Calculated properties

Q: What does r2SCAN-D4//ωB97X-D3(BJ) give for the gas-phase EI fragmentation HfCl$_2$I + e⁻ → [HfCl$_2$]⁺ + I + 2e⁻ (remark: not checked against measurements)?
A: The thermochemical threshold at 0 K is 11.23 eV.

Q: What does r2SCAN-D4//ωB97X-D3(BJ) give for the inelastic electron–CF$_3$COOH collision yielding the anion H⁻ and a CF$_3$CO$_2$⁺ cation made of loosely bound fragments in the gas phase (parent molecule: trifluoroacetic acid) (remark: not checked against measurements)?
A: The thermochemical threshold at 0 K is 11.49 eV.

Task: estimate the ωB97M-V//ωB97X-D3(BJ) result for the gas-phase dissociative ionization e⁻ + InF3(PMe3) → InF2(PMe3)⁺ + F + 2 e⁻ (remark: not checked against measurements).
Answer: thermochemical threshold at 0 K 11.42 eV

Task: estimate the CCSD(T)//ωB97X-D3(BJ) result for the gas-phase ion-pair formation e⁻ + SiF(NCO) → Si(NCO)⁺ + F⁻ + e⁻ (remark: not checked against measurements).
Answer: thermochemical threshold at 0 K 9.91 eV

Q: What does B2GP-PLYP-D3(BJ)//ωB97X-D3(BJ) give for the gas-phase ion-pair formation e⁻ + Nb(NMe2) → Nb⁺ + NMe2⁻ + e⁻ (remark: not checked against measurements; an atom's spin-orbit lowering may be too small)?
A: The thermochemical threshold at 0 K is 9.78 eV.

Task: estimate the CCSD(T)//ωB97X-D3(BJ) result for the gas-phase dissociative ionization e⁻ + BCl(NEt2) → B(NEt2)⁺ + Cl + 2 e⁻ (remark: not checked against measurements).
Answer: thermochemical threshold at 0 K 11.71 eV

Q: What does ωB97M-V//ωB97X-D3(BJ) give for the gas-phase ion-pair formation e⁻ + Co(CO)2(NO)(NCMe) → Co(CO)2(NCMe)⁺ + NO⁻ + e⁻ (NCMe: acetonitrile) (remark: not checked against measurements; spin-contaminated)?
A: The thermochemical threshold at 0 K is 7.02 eV.

Q: What does PBE0-D3(BJ)//ωB97X-D3(BJ) give for ion-pair production in the gas phase (e + CH$_3$CF=CH$_2$ → CH$_3$CCH$_2$⁺ + F⁻ + e) (parent molecule: 2-fluoropropene) (remark: not checked against measurements)?
A: The thermochemical threshold at 0 K is 9.52 eV.

Task: estimate the PBE0-D3(BJ)//ωB97X-D3(BJ) result for e + GeH$_2$(C2H3) → GeH$_2$ + C$_2$H$_3$⁻ (dissociative attachment, gas phase) (remark: not checked against measurements).
Answer: thermochemical threshold at 0 K 2.10 eV

Q: What does r2SCAN-D4//ωB97X-D3(BJ) give for the electron-induced dipolar dissociation of gaseous GeF$_2$Br$_2$ into F⁻ and GeFBr$_2$⁺ (remark: not checked against measurements)?
A: The thermochemical threshold at 0 K is 10.32 eV.

Task: estimate the B2GP-PLYP-D3(BJ)//ωB97X-D3(BJ) result for the gas-phase dissociative ionization e⁻ + GaH2(OtBu) → GaH(OtBu) + H⁺ + 2 e⁻ (remark: not checked against measurements).
Answer: thermochemical threshold at 0 K 16.84 eV

Task: estimate the ωB97M-V//ωB97X-D3(BJ) result for the gas-phase dissociative ionization e⁻ + Cu(thd) → Cu⁺ + thd + 2 e⁻ (thd: 2,2,6,6-tetramethyl-3,5-heptanedionato) (remark: not checked against measurements).
Answer: thermochemical threshold at 0 K 11.16 eV

Q: What does PBE0-D3(BJ)//ωB97X-D3(BJ) give for the gas-phase dissociative ionization e⁻ + Al(C5Me5)Me → AlMe⁺ + C5Me5 + 2 e⁻ (remark: not checked against measurements)?
A: The thermochemical threshold at 0 K is 9.62 eV.

Task: estimate the PBE0-D3(BJ)//ωB97X-D3(BJ) result for the gas-phase DEA reaction TiF$_2$Cl$_2$ + e⁻ → TiF$_2$Cl + Cl⁻ (remark: not checked against measurements).
Answer: thermochemical threshold at 0 K 0.39 eV

Task: estimate the r2SCAN-D4//ωB97X-D3(BJ) result for the gas-phase EI fragmentation IrOF$_2$ + e⁻ → [IrF$_2$]⁺ + O + 2e⁻ (remark: not checked against measurements).
Answer: thermochemical threshold at 0 K 14.96 eV

Q: What does r2SCAN-D4//ωB97X-D3(BJ) give for electron-impact ion-pair formation of Ge⁺ and S⁻ from gas-phase GeS (remark: not checked against measurements)?
A: The thermochemical threshold at 0 K is 11.52 eV.